HSE06 hybrid DFT predicts that Ba2Li6In (P-3m1, trigonal) ([0001] axis strained uniaxially by -3%) (remark: doubtful: the k-mesh, or the interpolation on it, may be too coarse) has a density of states within about 0.2 eV of the Fermi level of 0.538 states/eV per atom, an energy relative to the unstrained cell of 0.633 meV/atom and a uniaxial stress, positive in tension of -0.059 GPa. M11-L predicts that Cr4BC (I422, tetragonal) has a density of states within about 0.2 eV of the Fermi level of 0.737 states/eV per atom. DFT (PBEsol) predicts that La2Y2Ge2O (I4/mmm) has a density of states within about 0.2 eV of the Fermi level of 0.991 states/eV per atom, a shear modulus (Hill average) of 41.93 GPa, a Young's modulus (Hill average) of 107.2 GPa, an elastic constant C11 of 162.9 GPa, an elastic constant C12 of 52.93 GPa and an elastic constant C13 of 40.03 GPa. DFT-LDA gives AsTe (Fm-3m, cubic) (+2.4% [001]/[110] shear strain) a density of states within about 0.2 eV of the Fermi level of 0.495 states/eV per atom and a mean Fermi velocity of 15.72 10⁵ m/s. r²SCAN+SOC gives ScAg5As (P4/mmm, tetragonal) a density of states within about 0.2 eV of the Fermi level of 0.501 states/eV per atom. r²SCAN+rVV10 predicts that MnCoP (P4/nmm, tetragonal) has a density of states within about 0.2 eV of the Fermi level of 0.269 states/eV per atom, a spin polarisation near the Fermi level of -13.11 % and a largest spin moment on one atom of 3.359 μB. DFT (PBEsol) gives NbRu2Li (Fm-3m) a density of states within about 0.2 eV of the Fermi level of 0.844 states/eV per atom, a mean Fermi velocity of 3.728 10⁵ m/s, a shear modulus (Hill average) of 67.88 GPa, a Young's modulus (Hill average) of 182.9 GPa, an elastic constant C11 of 291.8 GPa and an elastic constant C12 of 154.1 GPa. MS1 predicts that Ca2Co2SiN (Immm) (-1% biaxial strain in the (010) plane) has a density of states within about 0.2 eV of the Fermi level of 0.467 states/eV per atom.